Calculated properties

## Ru (P6_3/mmc, #194), freestanding [2-1-10]-oriented nanowire, 0.94 nm in diameter,, 14 atoms per unit cell, T = 300 K, transport along the wire axis
PBEsol on rescaled r2SCAN geometries results
remark: not checked against measurements; functionals differ widely on its moments; its moments gain little, and may vanish with more k-points
ballistic conductance for a Fermi level shift of -0.2 eV: 14.8 G₀
ballistic conductance for a Fermi level shift of -0.1 eV: 14.6 G₀
ballistic conductance for a Fermi level shift of +0.1 eV: 15.0 G₀
ballistic conductance for a Fermi level shift of +0.2 eV: 14.7 G₀

## CoSi2 (Fm-3m, #225), freestanding [100]-oriented nanowire, 0.42 nm in diameter,, periodic Co2Si4 cell of 6 atoms, current parallel to the wire, at 300 K
RPBE on rescaled r2SCAN geometries results
remark: not checked against measurements
ballistic conductance for a Fermi level shift of -0.2 eV: 2.07 G₀
ballistic conductance for a Fermi level shift of -0.1 eV: 1.62 G₀
ballistic conductance for a Fermi level shift of +0.1 eV: 1.77 G₀
ballistic conductance for a Fermi level shift of +0.2 eV: 2.07 G₀

## VSi2 (P6222), free-standing 0.48 nm diameter [0001] nanowire, 9 atoms per repeat, as V3Si6, 300 K, current along the wire
PBEsol on rescaled r2SCAN geometries results
remark: not checked against measurements; partly reconstructed from the ideal cut; functionals differ widely on its moments
ballistic conductance for a Fermi level shift of -0.2 eV: 1.00 G₀
ballistic conductance for a Fermi level shift of -0.1 eV: 1.00 G₀
ballistic conductance for a Fermi level shift of +0.1 eV: 1.42 G₀
ballistic conductance for a Fermi level shift of +0.2 eV: 1.91 G₀

## ScAl3 (Pm-3m, #221), freestanding [111]-oriented nanowire, 0.61 nm in diameter,, periodic Al9Sc3 cell of 12 atoms, current parallel to the wire, at 300 K
PBEsol on rescaled r2SCAN geometries results
remark: not checked against measurements; functionals differ widely on its moments
ballistic conductance for a Fermi level shift of -0.2 eV: 3.53 G₀
ballistic conductance for a Fermi level shift of -0.1 eV: 2.99 G₀
ballistic conductance for a Fermi level shift of +0.1 eV: 1.89 G₀
ballistic conductance for a Fermi level shift of +0.2 eV: 4.17 G₀

## Co (Fm-3m, #225), freestanding [100]-oriented nanowire, 0.48 nm in diameter,, 6 atoms per unit cell, T = 300 K, transport along the wire axis
RPBE on rescaled PBEsol geometries results
remark: not checked against measurements
Sharvin conductance: 3.08 G₀
area-normalized ballistic conductance: 1.26 ×10¹⁵ S/m²
ballistic conductance per unit area relative to bulk: 0.768
fraction of bulk conductivity at the same constant scattering time: 1.18
relative contribution of the majority spin channel to the total ballistic conductance: 49 %

## NiSi (Pnma), free-standing 0.57 nm diameter [001] nanowire, 12 atoms per repeat, as Ni6Si6, 300 K, current along the wire
PBEsol on rescaled r2SCAN geometries results
remark: not checked against measurements; partly reconstructed from the ideal cut; functionals differ widely on its moments; its moments gain little, and may vanish with more k-points
ballistic conductance for a Fermi level shift of -0.2 eV: 1.54 G₀
ballistic conductance for a Fermi level shift of -0.1 eV: 1.14 G₀
ballistic conductance for a Fermi level shift of +0.1 eV: 1.00 G₀
ballistic conductance for a Fermi level shift of +0.2 eV: 0.160 G₀

## AlNi (Pm-3m, #221), freestanding [111]-oriented nanowire, 1.49 nm in diameter,, periodic Al37Ni37 cell of 74 atoms, current parallel to the wire, at 300 K
PBEsol on rescaled r2SCAN geometries results
remark: not checked against measurements
ballistic conductance for a Fermi level shift of -0.2 eV: 14.0 G₀
ballistic conductance for a Fermi level shift of -0.1 eV: 18.6 G₀
ballistic conductance for a Fermi level shift of +0.1 eV: 18.3 G₀
ballistic conductance for a Fermi level shift of +0.2 eV: 16.0 G₀

## MoSi2 (I4/mmm), free-standing 0.44 nm diameter [001] nanowire, 9 atoms per repeat, as Mo3Si6, 300 K, current along the wire
PBEsol on rescaled r2SCAN geometries results
remark: not checked against measurements; partly reconstructed from the ideal cut
Sharvin conductance: 1.73 G₀
area-normalized ballistic conductance: 0.877 ×10¹⁵ S/m²
ballistic conductance per unit area relative to bulk: 6.24
fraction of bulk conductivity at the same constant scattering time: 4.43
relative contribution of the majority spin channel to the total ballistic conductance: 35 %

## TiAl3 (I4/mmm, #139), freestanding [110]-oriented nanowire, 0.61 nm in diameter,, D022 structure, 10 atoms per repeat, as Al7Ti3, 300 K, current along the wire
PBEsol on rescaled r2SCAN geometries results
remark: not checked against measurements
ballistic conductance for a Fermi level shift of -0.2 eV: 2.00 G₀
ballistic conductance for a Fermi level shift of -0.1 eV: 2.37 G₀
ballistic conductance for a Fermi level shift of +0.1 eV: 2.62 G₀
ballistic conductance for a Fermi level shift of +0.2 eV: 2.46 G₀

## AlRh (Pm-3m, #221), freestanding [110]-oriented nanowire, 0.49 nm in diameter,, periodic Al3Rh3 cell of 6 atoms, current parallel to the wire, at 300 K
RPBE on rescaled r2SCAN geometries results
remark: not checked against measurements; gapped, so only thermal carriers conduct and the value is very unsure
Sharvin conductance: 0.123 G₀
area-normalized ballistic conductance: 0.0491 ×10¹⁵ S/m²
ballistic conductance per unit area relative to bulk: 0.117
fraction of bulk conductivity at the same constant scattering time: 0.0525

## AlPt (P2_13, #198), freestanding [100]-oriented nanowire, 0.48 nm in diameter,, periodic Al3Pt3 cell of 6 atoms, current parallel to the wire, at 300 K
PBEsol + non-self-consistent spin-orbit coupling on rescaled r2SCAN geometries results
remark: not checked against measurements; partly reconstructed from the ideal cut
ballistic conductance for a Fermi level shift of -0.2 eV: 2.66 G₀
ballistic conductance for a Fermi level shift of -0.1 eV: 2.99 G₀
ballistic conductance for a Fermi level shift of +0.1 eV: 3.01 G₀
ballistic conductance for a Fermi level shift of +0.2 eV: 3.21 G₀

## Pt (Fm-3m, #225), freestanding [100]-oriented nanowire, 1.25 nm in diameter,, 32 atoms per unit cell, T = 300 K, transport along the wire axis
PBEsol + non-self-consistent spin-orbit coupling results
remark: not checked against measurements
Sharvin conductance: 10.5 G₀
area-normalized ballistic conductance: 0.662 ×10¹⁵ S/m²
ballistic conductance per unit area relative to bulk: 0.376
fraction of bulk conductivity at the same constant scattering time: 0.147